Simulation summary

Formula; Space group; Case; Functional; Theoretical bandgap energy [eV]; measured
HfCoAl2 intermetallic; Cmcm, No. 63; (001) face, 13.2 Å thick; HSE06 hybrid DFT; 0.00; -
GaAgP2Se4S2; C2, No. 5; -; mTASK; 1.71; -
Mg6Si2N(111); Fm-3m, No. 225; 19.5 Å thick; HSE06 hybrid DFT; 0.00; -
tantalum molybdenum selenide (TaMoSe4); Cm, No. 8; 2D sheet, 1-layer; HSE12s+SOC; 0.38; -
Sr3YZn4; P4/mmm; (110) surface, 7.9 Å film; HISS; 0.00; -
TiPdZn2; F-43m; (110) surface, 10.8 Å film; r2SCAN meta-GGA; 0.00; -
indium gallium aluminum phosphide (InGaAlP3); Cc, No. 9; (010) face, 17.8 Å thick; HSE06 hybrid DFT; 1.93; -
mercury phosphide (HgP2); P43212, No. 96; (001) face, 19.6 Å thick; HISS; 2.19; -
lutetium bismuth oxide (Lu2BiO2); I4/mmm, No. 139; (101) face, 3.6 Å thick; GGA-PBEsol; 0.00; bulk Lu2BiO2 (ThCr2Si2 type, I4/mmm): band gap 0 eV (a metal, no gap)
calcium ruthenium copper silicide (CaRuCuSi2); -; thin film exposing the (100) face, roughly 8 Å in thickness, outermost Ca sites occupied by Sr; HSE12s; 0.00; -
Zr2TaFe; P4mm; (110) surface, 8.8 Å film; GGA-PBEsol; 0.00; -
Sc2Ru3Al intermetallic; Cmmm, No. 65; (010) face, 19.7 Å thick; HSE06 hybrid DFT; 0.00; -